First-principles data

With MS-PBEl, we obtain for Ga₂STe₂ [I4₁md, No. 109] a heat of formation of -0.37 eV per atom.
With r²SCAN, we obtain for Fr₂AgAu₅S₄ [P1̄, No. 2] a polycrystalline transverse sound velocity of 0.860 km s⁻¹ and a Debye temperature from elastic constants of 91.00 K.
With WC, we obtain for Ge₃S₂Se [Immm, No. 71] a calculated band gap of 0.00 eV.
With r²SCAN+D3(BJ), we obtain for ScSeF [C2/m, No. 12] a lowest optical phonon frequency at Γ (imaginary shown as negative) of 89.97 cm-1.